amorphous SiO2 surface model (OH coverage = 4.1 nm⁻²), loss peak (mostly the O-H stretch of OH bonded to Hf and Si) in the infrared difference spectrum (after less before, reacting groups only, field normal to the surface, 20 cm-1 line width) of the step O-H* + O-Hf(OMe)3* → (O)2Hf(OMe)2* + MeOH (earlier: Hf(OMe)4 monomer binds at O-H and loses OMe as MeOH), A_cell = 1.5 nm²
functional: r2SCAN+rVV10
remark: such values missed their lab check in r2SCAN+rVV10; one small patch, and a learned potential made the glass; the product may have lower forms
harmonic normal-mode frequency: 3771 cm^-1